Calculations on the (10-11) face of InNbHfC [P63mc] with r2SCAN meta-GGA yield a surface energy σ of 2.0 J m-2.